First-principles data

HSE06 run on an O vacancy with added S near the interface of HfO2/SiO2 on Si(001), 0.1 Å into the amorphous SiO2 from interface 1, the upper (001) face of Si against SiO2 (remark: one site in one model; one charge is only metastable; the defect moves or rebonds away from this site; includes a wider rearrangement of the stack; this method missed its lab check) finished: +2/0 CTL with respect to the VBM of Si = -1.08 eV, +1/0 CTL with respect to the VBM of Si = -2.49 eV
TASK run on silicon vacancy (V_Si) in the vicinity of the Si(111)-SiO₂ interface, depth 1.9 Å in Si (interface 1), site coordinated by 4 Si (remark: one site in one model; a metastable level in HSE06; a nearby site is lower; a lower state of another sort isn't counted; the carrier is trapped on other atoms nearby; the same calculation in HSE06 missed its lab check) finished: -1/-2 CTL with respect to the VBM of Si = 0.78 eV
HSE06 run on V_O + H near the Si₄O₅N₂/Si(001) interface, 0.6 Å into the a-Si₄O₅N₂ from interface 1 (remark: one site in one model; this method missed its lab check) finished: +1/0 CTL with respect to the VBM of Si = 0.36 eV, 0/-1 CTL with respect to the VBM of Si = 0.58 eV
HSE06 run on interstitial H near the interfaces of Hf₀.₅Zr₀.₅O₂ on an interfacial SiO₂ layer on Si(001), 1.7 Å into a-SiO₂ from interface 2 (first SiO₂-Hf₀.₅Zr₀.₅O₂ interface), bonded to 1 O for q = +1, to 2 Hf for q = -1 (remark: one site in one model; one charge is only metastable; this method missed its lab check) finished: +1/0 CTL with respect to the VBM of Si = 2.81 eV, EC − Et (+1/0, Si) = -1.68 eV, thermodynamic transition level ε(+1/0) relative to the valence band maximum of amorphous SiO₂ = 6.41 eV, CTL (+1/0) depth below the a-SiO₂ CBM = 1.06 eV, thermodynamic transition level ε(+1/0) relative to the valence band maximum of amorphous Hf₀.₅Zr₀.₅O₂ = 5.91 eV, CTL (+1/0) depth below the a-Hf₀.₅Zr₀.₅O₂ CBM = -0.60 eV
TASK run on S-substituted N dangling bond (two Si neighbours) near the Si₂N₂O/Si(001) interface, 0.4 Å into the a-Si₂N₂O from interface 1 (remark: one site in one model; a metastable level in HSE06; the defect moves or rebonds away from this site; a nearby site is lower; a lower state of another sort isn't counted; includes a wider rearrangement of the stack; its depth differs with its charge; the same calculation in HSE06 missed its lab check) finished: +2/+1 CTL with respect to the VBM of Si = 0.39 eV
HISS run on vacant N site near the junction of Si₃N₄ with the (001) surface of Si, 0.3 Å into the a-Si₃N₄ from interface 1 (remark: one site in one model; one charge is only metastable; the defect moves or rebonds away from this site; the same calculation in HSE06 missed its lab check) finished: +1/-1 CTL with respect to the VBM of Si = 2.50 eV